Simulation summary

## gaseous BCl2(hfac), hfac: hexafluoroacetylacetonato
PBE0-D3(BJ) results
shortest B-Cl distance (centre to ligand): 1.794 Å
longest B-Cl distance (centre to ligand): 1.810 Å
B-O distance (centre to ligand): 1.516 Å
intrinsic atomic orbital charge on the central B: 0.35 e
Bader charge on the central B: 2.21 e